First-principles data

* orthorhombic PdMg2Sr (No. 63): r2SCAN meta-GGA vib. free energy (50 K) 26 meV/atom, vib. free energy (100 K) 20 meV/atom, vib. free energy (200 K) -2 meV/atom, vib. free energy (298 K) -37 meV/atom, vib. free energy (600 K) -185 meV/atom, vib. free energy (1000 K) -441 meV/atom
* Ag2Ga2Te3S (C2): r2SCAN+rVV10 vib. free energy (50 K) 23 meV/atom, vib. free energy (100 K) 16 meV/atom, vib. free energy (200 K) -11 meV/atom, vib. free energy (298 K) -50 meV/atom, vib. free energy (600 K) -211 meV/atom, vib. free energy (1000 K) -485 meV/atom
* La3BS6 (Cmc21): r2SCAN meta-GGA vib. free energy (50 K) 41 meV/atom, vib. free energy (100 K) 37 meV/atom, vib. free energy (200 K) 21 meV/atom, vib. free energy (298 K) -5 meV/atom, vib. free energy (600 K) -127 meV/atom, vib. free energy (1000 K) -346 meV/atom
* Mn7Pd9 (I4/mmm): r2SCAN meta-GGA vib. free energy (50 K) 29 meV/atom, vib. free energy (100 K) 25 meV/atom, vib. free energy (200 K) 6 meV/atom, vib. free energy (298 K) -24 meV/atom, vib. free energy (600 K) -160 meV/atom, vib. free energy (1000 K) -400 meV/atom
* YF3 (Pm-3m): r2SCAN meta-GGA vib. free energy (50 K) 42 meV/atom, vib. free energy (100 K) 38 meV/atom, vib. free energy (200 K) 20 meV/atom, vib. free energy (298 K) -7 meV/atom, vib. free energy (600 K) -131 meV/atom, vib. free energy (1000 K) -353 meV/atom
* MgFeIrO6 (P-31c): r2SCAN+U vib. free energy (50 K) 71 meV/atom, vib. free energy (100 K) 70 meV/atom, vib. free energy (200 K) 62 meV/atom, vib. free energy (298 K) 49 meV/atom, vib. free energy (600 K) -30 meV/atom, vib. free energy (1000 K) -188 meV/atom
* rhombohedral PdBi2CaO6 (No. 146): r2SCAN meta-GGA vib. free energy (50 K) 55 meV/atom, vib. free energy (100 K) 52 meV/atom, vib. free energy (200 K) 39 meV/atom, vib. free energy (298 K) 18 meV/atom, vib. free energy (600 K) -85 meV/atom, vib. free energy (1000 K) -278 meV/atom
* monoclinic CuLaS2 (No. 14): r2SCAN meta-GGA vib. free energy (50 K) 31 meV/atom, vib. free energy (100 K) 27 meV/atom, vib. free energy (200 K) 7 meV/atom, vib. free energy (298 K) -23 meV/atom, vib. free energy (600 K) -159 meV/atom, vib. free energy (1000 K) -399 meV/atom
* RbAlF4 (Pmmn): r2SCAN meta-GGA vib. free energy (50 K) 56 meV/atom, vib. free energy (100 K) 53 meV/atom, vib. free energy (200 K) 40 meV/atom, vib. free energy (298 K) 19 meV/atom, vib. free energy (600 K) -84 meV/atom, vib. free energy (1000 K) -277 meV/atom
* monoclinic Na2K4TeO6 (No. 14): r2SCAN meta-GGA vib. free energy (50 K) 51 meV/atom, vib. free energy (100 K) 48 meV/atom, vib. free energy (200 K) 35 meV/atom, vib. free energy (298 K) 13 meV/atom, vib. free energy (600 K) -94 meV/atom, vib. free energy (1000 K) -292 meV/atom
* tetragonal V2YLaO8 (No. 119): r2SCAN meta-GGA vib. free energy (50 K) 70 meV/atom, vib. free energy (100 K) 68 meV/atom, vib. free energy (200 K) 58 meV/atom, vib. free energy (298 K) 41 meV/atom, vib. free energy (600 K) -48 meV/atom, vib. free energy (1000 K) -220 meV/atom
* cubic Cr4AlS8 (No. 216): r2SCAN meta-GGA vib. free energy (50 K) 45 meV/atom, vib. free energy (100 K) 42 meV/atom, vib. free energy (200 K) 30 meV/atom, vib. free energy (298 K) 7 meV/atom, vib. free energy (600 K) -102 meV/atom, vib. free energy (1000 K) -304 meV/atom
* rhombohedral ZrBaO3 (No. 167): r2SCAN meta-GGA vib. free energy (50 K) 52 meV/atom, vib. free energy (100 K) 49 meV/atom, vib. free energy (200 K) 36 meV/atom, vib. free energy (298 K) 13 meV/atom, vib. free energy (600 K) -94 meV/atom, vib. free energy (1000 K) -292 meV/atom
* RbEuSiS4 (P212121): r2SCAN+rVV10 vib. free energy (50 K) 38 meV/atom, vib. free energy (100 K) 34 meV/atom, vib. free energy (200 K) 14 meV/atom, vib. free energy (298 K) -15 meV/atom, vib. free energy (600 K) -147 meV/atom, vib. free energy (1000 K) -379 meV/atom
* SrSn2As2 (R-3m): r2SCAN+rVV10 vib. free energy (50 K) 21 meV/atom, vib. free energy (100 K) 15 meV/atom, vib. free energy (200 K) -11 meV/atom, vib. free energy (298 K) -48 meV/atom, vib. free energy (600 K) -207 meV/atom, vib. free energy (1000 K) -478 meV/atom
* K2AsH (Cmcm): r2SCAN+rVV10 vib. free energy (50 K) 56 meV/atom, vib. free energy (100 K) 50 meV/atom, vib. free energy (200 K) 27 meV/atom, vib. free energy (298 K) -6 meV/atom, vib. free energy (600 K) -146 meV/atom, vib. free energy (1000 K) -388 meV/atom
* ErTi2Ga4 (I4/mmm): r2SCAN meta-GGA vib. free energy (50 K) 29 meV/atom, vib. free energy (100 K) 26 meV/atom, vib. free energy (200 K) 6 meV/atom, vib. free energy (298 K) -25 meV/atom, vib. free energy (600 K) -162 meV/atom, vib. free energy (1000 K) -403 meV/atom
* tetragonal Bi2Ni2HfMg (No. 122): r2SCAN meta-GGA vib. free energy (50 K) 27 meV/atom, vib. free energy (100 K) 23 meV/atom, vib. free energy (200 K) 2 meV/atom, vib. free energy (298 K) -29 meV/atom, vib. free energy (600 K) -171 meV/atom, vib. free energy (1000 K) -418 meV/atom
* triclinic SnCsS3 (No. 2): r2SCAN+rVV10 vib. free energy (50 K) 31 meV/atom, vib. free energy (100 K) 25 meV/atom, vib. free energy (200 K) 2 meV/atom, vib. free energy (298 K) -31 meV/atom, vib. free energy (600 K) -177 meV/atom, vib. free energy (1000 K) -429 meV/atom
* tetragonal NbBa2TlO6 (No. 87): r2SCAN meta-GGA vib. free energy (50 K) 49 meV/atom, vib. free energy (100 K) 46 meV/atom, vib. free energy (200 K) 30 meV/atom, vib. free energy (298 K) 6 meV/atom, vib. free energy (600 K) -107 meV/atom, vib. free energy (1000 K) -314 meV/atom
* rhombohedral FeLa2LiO6 (No. 148): r2SCAN+U vib. free energy (50 K) 62 meV/atom, vib. free energy (100 K) 60 meV/atom, vib. free energy (200 K) 50 meV/atom, vib. free energy (298 K) 33 meV/atom, vib. free energy (600 K) -58 meV/atom, vib. free energy (1000 K) -234 meV/atom
* GaAlTe2 (P-6m2): r2SCAN+rVV10 vib. free energy (50 K) 28 meV/atom, vib. free energy (100 K) 23 meV/atom, vib. free energy (200 K) -1 meV/atom, vib. free energy (298 K) -36 meV/atom, vib. free energy (600 K) -184 meV/atom, vib. free energy (1000 K) -441 meV/atom
* Ba3LaS4 (P2/c): r2SCAN+rVV10 vib. free energy (50 K) 26 meV/atom, vib. free energy (100 K) 21 meV/atom, vib. free energy (200 K) -1 meV/atom, vib. free energy (298 K) -35 meV/atom, vib. free energy (600 K) -181 meV/atom, vib. free energy (1000 K) -434 meV/atom
* trigonal NbTaMgBa3O9 (No. 156): r2SCAN meta-GGA vib. free energy (50 K) 58 meV/atom, vib. free energy (100 K) 56 meV/atom, vib. free energy (200 K) 44 meV/atom, vib. free energy (298 K) 25 meV/atom, vib. free energy (600 K) -73 meV/atom, vib. free energy (1000 K) -259 meV/atom
* MgCdTe2 (Pmn21): r2SCAN+rVV10 vib. free energy (50 K) 22 meV/atom, vib. free energy (100 K) 15 meV/atom, vib. free energy (200 K) -13 meV/atom, vib. free energy (298 K) -52 meV/atom, vib. free energy (600 K) -216 meV/atom, vib. free energy (1000 K) -494 meV/atom
* monoclinic YSeO3F (No. 14): r2SCAN meta-GGA vib. free energy (50 K) 62 meV/atom, vib. free energy (100 K) 60 meV/atom, vib. free energy (200 K) 50 meV/atom, vib. free energy (298 K) 31 meV/atom, vib. free energy (600 K) -62 meV/atom, vib. free energy (1000 K) -242 meV/atom
* orthorhombic Zn2BaSi2O7 (No. 63): r2SCAN meta-GGA vib. free energy (50 K) 78 meV/atom, vib. free energy (100 K) 76 meV/atom, vib. free energy (200 K) 65 meV/atom, vib. free energy (298 K) 48 meV/atom, vib. free energy (600 K) -39 meV/atom, vib. free energy (1000 K) -207 meV/atom
* monoclinic InBiSr2O6 (No. 14): r2SCAN meta-GGA vib. free energy (50 K) 52 meV/atom, vib. free energy (100 K) 50 meV/atom, vib. free energy (200 K) 37 meV/atom, vib. free energy (298 K) 16 meV/atom, vib. free energy (600 K) -87 meV/atom, vib. free energy (1000 K) -282 meV/atom
* SrAg2SiS4 (I222): r2SCAN meta-GGA vib. free energy (50 K) 35 meV/atom, vib. free energy (100 K) 30 meV/atom, vib. free energy (200 K) 8 meV/atom, vib. free energy (298 K) -24 meV/atom, vib. free energy (600 K) -163 meV/atom, vib. free energy (1000 K) -407 meV/atom
* Cs2SnF6 (P-3m1): r2SCAN meta-GGA vib. free energy (50 K) 39 meV/atom, vib. free energy (100 K) 34 meV/atom, vib. free energy (200 K) 13 meV/atom, vib. free energy (298 K) -18 meV/atom, vib. free energy (600 K) -152 meV/atom, vib. free energy (1000 K) -389 meV/atom
* hexagonal Lu2O3: r2SCAN meta-GGA vib. free energy (50 K) 57 meV/atom, vib. free energy (100 K) 54 meV/atom, vib. free energy (200 K) 42 meV/atom, vib. free energy (298 K) 21 meV/atom, vib. free energy (600 K) -80 meV/atom, vib. free energy (1000 K) -270 meV/atom
* α-Nb2C (No. 62): r2SCAN meta-GGA vib. free energy (50 K) 63 meV/atom, vib. free energy (100 K) 61 meV/atom, vib. free energy (200 K) 52 meV/atom, vib. free energy (298 K) 35 meV/atom, vib. free energy (600 K) -54 meV/atom, vib. free energy (1000 K) -228 meV/atom